DFT results

Crystal & Space group & Theory & Density of states within about 0.2 eV of the Fermi energy [states/eV per atom] & Polarization-averaged intraband plasma energy [eV] & Intraband plasma frequency ω$_p$ (E ∥ ab) [eV] & Free-carrier plasma energy in the c direction [eV] & Direction-averaged ρλ [10⁻¹⁶ Ω m²] & ρ$_{0λ}$ within the basal plane [10⁻¹⁶ Ω m²] \\
\hline
tetragonal V$_3$TaRu$_2$ intermetallic & P4/mmm, #123 & r2SCAN & 1.107 & 4.305 & 4.374 & 4.164 & 9.378 & 9.528 \\